Calculated properties

VMo₂S₄Te₂ (space group P3m1)
functional: HSE06+D3(BJ)
net magnetization: 0.13 μB/atom

FeRuZn6 (space group Cmcm), +1.5% shear strain between [010] and [001]
functional: PBEsol
net magnetization: 0.00 μB/atom